Simulation summary

amorphous indium gallium oxide with an atomic In:Ga ratio of 2:1, O atom (bonded to 1 In and 2 Ga; 2.73 Å from the defect) at an O vacancy holding one H (charge -1; as H on metal; the missing O was bonded to 1 In and 2 Ga; nearest metals In at 1.7 Å, Ga at 1.9 Å, Ga at 2.4 Å, In at 3.2 Å and Ga at 3.4 Å); LAK on r2SCAN geometries (remark: such values missed their lab check; a learned potential made the glass; it may ionize in a larger cell; metals trap two of the electrons, and in HSE06 such forms are almost never as stable as charge +1; the sign means little, as η is near 1); quadrupole coupling C_Q of ¹⁷O -4.19 MHz
amorphous oxide with a metal composition of In:Ga:Zn = 3:2:1, O atom (bonded to 2 In, 1 Ga and 1 Zn; 3.79 Å from the defect) at an O vacancy with one H 2.0 Å away (charge -1; as H on metal; the missing O was bonded to 3 In and 1 Ga; the metals nearest to the vacant site are Ga at 1.8 Å, In at 1.8 Å, In at 2.2 Å, In at 2.4 Å and Ga at 3.8 Å); LAK on r2SCAN geometries (remark: such values missed their lab check; a learned potential made the glass; it may ionize in a larger cell; metals trap two of the electrons, and in HSE06 such forms are almost never as stable as charge +1); quadrupole coupling C_Q of ¹⁷O -2.67 MHz
amorphous InGaZnO$_{4}$ with a low mass density of 4.75 g cm⁻³, O atom (bonded to 3 In; 3.33 Å from the defect) at an O vacancy holding one H (charge -1; as H on metal; the missing O was bonded to 2 In, 1 Ga and 1 Zn; nearest metals In at 1.7 Å, Ga at 2.0 Å, In at 2.4 Å, Zn at 2.7 Å and Zn at 3.4 Å); HSE06 on r2SCAN geometries (remark: such values missed their lab check; a learned potential made the glass; it may ionize in a larger cell; metals trap two of the electrons, and in HSE06 such forms are almost never as stable as charge +1); quadrupole coupling C_Q of ¹⁷O 5.79 MHz
amorphous indium gallium oxide with an atomic In:Ga ratio of 1:2, O atom (neighbours Ga at 1.83 Å (which has 4 O), Ga at 1.89 Å (4 O), Ga at 1.99 Å (5 O); 2.67 Å from the defect) at interstitial H (charge -1; as H on metal; nearest metals In at 1.8 Å, Ga at 1.9 Å, Ga at 2.6 Å, In at 2.7 Å and Ga at 3.2 Å); LAK on r2SCAN geometries (remark: such values missed their lab check; a learned potential made the glass; usually not the lowest form at this charge); quadrupole coupling C_Q of ¹⁷O 5.94 MHz; field-gradient asymmetry η 0.39
amorphous oxide with a metal composition of In:Ga:Zn = 1:4:1, O atom (bonded to 1 In, 2 Ga and 1 Zn at 1.88 to 2.20 Å), no defects, quench #3; r2SCAN with semicore states (remark: such values missed their lab check; a learned potential made the glass); quadrupole coupling C_Q of ¹⁷O 2.51 MHz
amorphous In-Ga-Zn oxide (In:Ga:Zn = 3:1:1), O atom (bonded to 4 In; 2.68 Å from the defect) at an O vacancy with one H 3.9 Å away (charge +1; as H on metal; the missing O was bonded to 1 In and 3 Zn; the metals nearest to the vacant site are Zn at 2.0 Å, Zn at 2.1 Å, Zn at 2.4 Å, In at 2.5 Å and In at 3.0 Å); LAK on r2SCAN geometries (remark: such values missed their lab check; a learned potential made the glass); quadrupole coupling C_Q of ¹⁷O -2.27 MHz
amorphous In-Zn oxide (In:Zn = 1:3), O atom (bonded to 4 Zn; 3.23 Å from the defect) at an O vacancy (charge 0; the missing O was bonded to 1 In and 3 Zn; nearest metals In at 1.7 Å, Zn at 1.8 Å, Zn at 2.1 Å, Zn at 2.5 Å and In at 3.3 Å); DFT (r2SCAN) (remark: such values missed their lab check; a learned potential made the glass; it may ionize in a larger cell); quadrupole coupling C_Q of ¹⁷O 2.32 MHz; field-gradient asymmetry η 0.71
amorphous-phase In$_{2}$O$_{3}$, O atom (bonded to 3 In; to 4 In without the defect; 2.57 Å from the defect) at two interstitial H from a split H2 (charge 0; as one H on metal and a hydroxyl; the metals nearest to either H are In at 1.9 Å, In at 2.1 Å, In at 2.6 Å, In at 2.6 Å and In at 3.1 Å); HSE06 on r2SCAN geometries (remark: such values missed their lab check; a learned potential made the glass; includes a lasting rearrangement of the glass); quadrupole coupling C_Q of ¹⁷O 3.61 MHz
amorphous indium gallium oxide with an atomic In:Ga ratio of 1:1, O atom (bonded to 1 In and 2 Ga; 2.89 Å from the defect) at interstitial H (charge -1; as a hydroxyl; nearest metals In at 2.4 Å, Ga at 2.4 Å, Ga at 2.5 Å, Ga at 2.8 Å and Ga at 3.1 Å); LAK on r2SCAN geometries (remark: such values missed their lab check; a learned potential made the glass; it may ionize in a larger cell; metals trap two of the electrons, and in HSE06 such forms are almost never as stable as charge +1); quadrupole coupling C_Q of ¹⁷O 3.93 MHz
amorphous Ga-Zn oxide (Ga:Zn = 1:2), O atom (bonded to 1 Ga and 2 Zn; 3.10 Å from the defect) at interstitial H (charge -1; as H on metal; nearest metals Zn at 1.6 Å, Zn at 1.7 Å, Ga at 2.5 Å, Zn at 2.9 Å and Zn at 2.9 Å); DFT (r2SCAN) (remark: such values missed their lab check; a learned potential made the glass; usually not the lowest form at this charge; includes a lasting rearrangement of the glass); quadrupole coupling C_Q of ¹⁷O 5.35 MHz; field-gradient asymmetry η 0.88
amorphous oxide with a metal composition of In:Ga:Zn = 2:1:2, O atom (bonded to 1 In, 1 Ga and 1 Zn; to 1 In, 1 Ga and 2 Zn without the defect; 3.64 Å from the defect) at interstitial H (charge -1; as a hydroxyl; nearest metals Zn at 2.6 Å, Zn at 2.7 Å, In at 2.7 Å, Ga at 3.0 Å and Zn at 3.2 Å); HSE06 on r2SCAN geometries (remark: such values missed their lab check; a learned potential made the glass; it may ionize in a larger cell; metals trap two of the electrons, and in HSE06 such forms are almost never as stable as charge +1; includes a lasting rearrangement of the glass); quadrupole coupling C_Q of ¹⁷O 5.24 MHz
amorphous gallium zinc oxide with an atomic Ga:Zn ratio of 5:1, O atom (bonded to 3 Ga; 3.88 Å from the defect) at an O vacancy holding one H (charge +1; as H on metal; the missing O was bonded to 3 Ga; nearest metals Ga at 1.7 Å, Ga at 2.7 Å, Ga at 2.8 Å, Ga at 3.1 Å and Ga at 3.4 Å); HSE06 on r2SCAN geometries (remark: such values missed their lab check; a learned potential made the glass); quadrupole coupling C_Q of ¹⁷O 2.76 MHz
amorphous oxide with a metal composition of In:Ga:Zn = 2:1:3, O atom (bonded to 1 In, 1 Ga and 2 Zn at 1.93 to 2.13 Å), no defects, quench #3; LAK on r2SCAN geometries (remark: such values missed their lab check; a learned potential made the glass); quadrupole coupling C_Q of ¹⁷O 1.85 MHz
amorphous In-Zn oxide (In:Zn = 2:1), O atom (neighbours In at 2.11 Å (which has 6 O), In at 2.11 Å (4 O), In at 2.12 Å (5 O), In at 2.44 Å (6 O); 2.63 Å from the defect) at interstitial H (charge -1; as H on metal; nearest metals In at 1.8 Å, In at 1.9 Å, In at 3.0 Å, In at 3.4 Å and Zn at 3.7 Å); DFT (r2SCAN) (remark: such values missed their lab check; a learned potential made the glass; usually not the lowest form at this charge; includes a lasting rearrangement of the glass); quadrupole coupling C_Q of ¹⁷O 3.24 MHz; field-gradient asymmetry η 0.51
amorphous indium zinc oxide with an atomic In:Zn ratio of 5:1, O atom (bonded to 3 In; 3.10 Å from the defect) at two interstitial H from a split H2 (charge 0; as one H on metal and a hydroxyl; the metals nearest to either H are In at 1.8 Å, Zn at 2.3 Å, In at 2.6 Å, In at 2.8 Å and In at 3.2 Å); HSE06 on r2SCAN geometries (remark: such values missed their lab check; a learned potential made the glass); quadrupole coupling C_Q of ¹⁷O 5.50 MHz
amorphous gallium zinc oxide with an atomic Ga:Zn ratio of 1:1, O atom (bonded to 2 Ga and 1 Zn at 1.81 to 1.95 Å) (the higher in coupling of 2 such), no defects, quench #4; r2SCAN with semicore states (remark: such values missed their lab check; a learned potential made the glass); quadrupole coupling C_Q of ¹⁷O 5.22 MHz
amorphous In-Ga oxide (In:Ga = 1:5), O atom (bonded to 1 In and 3 Ga; to 1 In and 2 Ga without the defect; 2.46 Å from the defect) at interstitial H (charge -1; as H on metal; nearest metals Ga at 1.9 Å, In at 1.9 Å, Ga at 3.0 Å, Ga at 3.2 Å and Ga at 3.5 Å); HSE06 on r2SCAN geometries (remark: such values missed their lab check; a learned potential made the glass; usually not the lowest form at this charge); quadrupole coupling C_Q of ¹⁷O 4.66 MHz
amorphous oxide with a metal composition of In:Ga:Zn = 4:2:3, O atom (bonded to 1 In and 2 Zn; to 2 In and 2 Zn without the defect; 2.71 Å from the defect) at an O vacancy with one H 3.5 Å away (charge -1; as H on metal; the missing O was bonded to 3 In and 1 Zn; the metals nearest to the vacant site are In at 1.9 Å, In at 2.2 Å, In at 2.2 Å, In at 2.4 Å and Zn at 2.9 Å); DFT (r2SCAN) (remark: such values missed their lab check; a learned potential made the glass; it may ionize in a larger cell; metals trap two of the electrons, and in HSE06 such forms are almost never as stable as charge +1); quadrupole coupling C_Q of ¹⁷O 3.84 MHz; field-gradient asymmetry η 0.84
amorphous oxide with a metal composition of In:Ga:Zn = 1:3:6, O atom (bonded to 4 Zn; 3.90 Å from the defect) at an O vacancy holding one H (charge -1; as H on metal; the missing O was bonded to 1 Ga and 3 Zn; nearest metals Zn at 1.5 Å, Ga at 1.7 Å, Zn at 2.0 Å, Zn at 2.3 Å and Ga at 3.5 Å); LAK on r2SCAN geometries (remark: such values missed their lab check; a learned potential made the glass; metals trap two of the electrons, and in HSE06 such forms are almost never as stable as charge +1); quadrupole coupling C_Q of ¹⁷O 4.28 MHz
amorphous indium zinc oxide with an atomic In:Zn ratio of 1:2, O atom (bonded to 2 In and 3 Zn; to 2 In and 2 Zn without the defect; 2.53 Å from the defect) at interstitial H (charge -1; as H on metal; nearest metals Zn at 1.6 Å, Zn at 1.9 Å, In at 2.2 Å, Zn at 3.0 Å and In at 3.4 Å); HSE06 on r2SCAN geometries (remark: such values missed their lab check; a learned potential made the glass; usually not the lowest form at this charge); quadrupole coupling C_Q of ¹⁷O 1.77 MHz
amorphous In-Ga-Zn oxide (In:Ga:Zn = 4:1:1), O atom (bonded to 3 In; 3.61 Å from the defect) at an O vacancy (charge 0; the missing O was bonded to 3 In; nearest metals In at 1.5 Å, In at 2.3 Å, In at 2.8 Å, In at 3.8 Å and In at 3.9 Å); LAK on r2SCAN geometries (remark: such values missed their lab check; a learned potential made the glass; includes a lasting rearrangement of the glass); quadrupole coupling C_Q of ¹⁷O 4.89 MHz
amorphous Ga-Zn oxide (Ga:Zn = 1:5), O atom (bonded to 1 Ga and 2 Zn; 1.78 Å from the defect) at interstitial H (charge -1; as a hydroxyl; nearest metals Zn at 2.5 Å, Zn at 2.5 Å, Zn at 2.8 Å, Zn at 2.9 Å and Ga at 3.0 Å); HSE06 on r2SCAN geometries (remark: such values missed their lab check; a learned potential made the glass; metals trap two of the electrons, and in HSE06 such forms are almost never as stable as charge +1; includes a lasting rearrangement of the glass); quadrupole coupling C_Q of ¹⁷O 3.24 MHz
amorphous gallium zinc oxide with an atomic Ga:Zn ratio of 2:1, O atom (bonded to 3 Ga; 2.99 Å from the defect) at an O vacancy (charge 0; the missing O was bonded to 2 Ga and 1 Zn; nearest metals Ga at 1.4 Å, Ga at 1.7 Å, Zn at 2.1 Å, Ga at 3.5 Å and Ga at 3.8 Å); DFT (r2SCAN) (remark: such values missed their lab check; a learned potential made the glass); quadrupole coupling C_Q of ¹⁷O 4.69 MHz; field-gradient asymmetry η 0.67
amorphous indium zinc oxide with an atomic In:Zn ratio of 1:1, O atom (neighbours Zn at 1.93 Å (which has 4 O), Zn at 2.04 Å (4 O), In at 2.20 Å (5 O), In at 2.43 Å (6 O); 2.5 Å from the defect) at an O vacancy holding one H (charge +1; as H on metal; the missing O was bonded to 2 In and 2 Zn; nearest metals Zn at 1.9 Å, In at 2.1 Å, In at 2.2 Å, Zn at 2.3 Å and Zn at 3.0 Å); DFT (r2SCAN) (remark: such values missed their lab check; a learned potential made the glass); quadrupole coupling C_Q of ¹⁷O -2.40 MHz; field-gradient asymmetry η 0.41